Computed values

Task: estimate the DD-PBE0 on HSE06 geometries result for the N_O–Ga_In pair in bixbyite indium oxide (charge +2, spin 1/2, on the In site with 6 O at a mean 2.19 Å, about C1 symmetry, nucleus: In with 6 O at 2.10 to 2.26 Å, 3.15 Å from the atom with the most spin) (remark: the isotropic part lacks core polarization).
Answer: Fermi contact hyperfine parameter a of ¹¹⁵In 48.4 MHz and axial hyperfine parameter b for indium-115 (with A∥ = a + 2b) 5.10 MHz